Ti₂ZnGa (No. 123) was studied in r2SCAN+SOC, where its mean density of states in a window of roughly ±0.2 eV centred on E_F equals 0.828 states/eV per atom and its ⟨v_F⟩ equals 3.208 10⁵ m/s.